GGA-PBEsol gives randomly placed Sb atoms on Ru sites in Ru (P63/mmc) (3.1 per 100 lattice sites) a closest Sb···Sb contact of 2.87 Å, a smallest separation between any antimony atom and its nearest ruthenium neighbour of 2.59 Å and a closest Ru···Ru contact of 2.53 Å.